- an extra O atom in amorphous W2N, mean over cells: r²SCAN (remark: not checked against measurements; a cell of the glass isn't fully settled; a learned potential made the glass) zero-point correction to the solution energy at the most stable site (from triplet O2 gas) 0.04 eV
- added oxygen atom in amorphous W36Si14N50, average over simulation cells: r²SCAN (remark: not checked against measurements; a learned potential made the glass) zero-point correction to the solution energy at the most stable site (from triplet O2 gas) 0.05 eV, zero-point correction to the activation energy of permeation (from triplet O2 gas) 0.02 eV, zero-point correction to the activation energy of diffusion -0.02 eV
- added fluorine atom in amorphous Ti35Al15N50, average over simulation cells: r²SCAN (remark: not checked against measurements; a most stable site has a host atom moved to another place, and a lower one may have been missed; a learned potential made the glass) zero-point correction to the solution energy at the most stable site (from F2 gas) 0.03 eV
- added hydrogen atom in amorphous W2N, average over simulation cells: r²SCAN (remark: not checked against measurements; the glass itself settled at a site, which makes this unsure; a learned potential made the glass) zero-point correction to the solution energy at the most stable site (from H2 gas) 0.11 eV, zero-point correction to the activation energy of diffusion -0.06 eV
- added oxygen atom in amorphous Ru70Ta30, average over simulation cells: r²SCAN (remark: not checked against measurements; a most stable site has a host atom moved to another place, and a lower one may have been missed; a learned potential made the glass) zero-point correction to the solution energy at the most stable site (from triplet O2 gas) 0.03 eV, zero-point correction to the activation energy of diffusion -0.01 eV
- added oxygen atom in amorphous Ta4N5, average over simulation cells: r²SCAN (remark: not checked against measurements; a most stable site has a host atom moved to another place, and a lower one may have been missed; a learned potential made the glass) zero-point correction to the solution energy at the most stable site (from triplet O2 gas) 0.03 eV
- added oxygen atom in amorphous Ta50N32O18, average over simulation cells: r²SCAN (remark: not checked against measurements; a learned potential made the glass) zero-point correction to the solution energy at the most stable site (from triplet O2 gas) 0.04 eV
- added nitrogen atom in amorphous Ti37Al27C36, average over simulation cells: r²SCAN (remark: not checked against measurements; the glass itself settled at a site, which makes this unsure; a learned potential made the glass) zero-point correction to the solution energy at the most stable site (from N2 gas) 0.01 eV, zero-point correction to the activation energy of diffusion -0.02 eV
- added oxygen atom in amorphous Ta4N, average over simulation cells: r²SCAN (remark: not checked against measurements; a most stable site has a host atom moved to another place, and a lower one may have been missed; a learned potential made the glass) zero-point correction to the solution energy at the most stable site (from triplet O2 gas) 0.04 eV, zero-point correction to the activation energy of diffusion -0.02 eV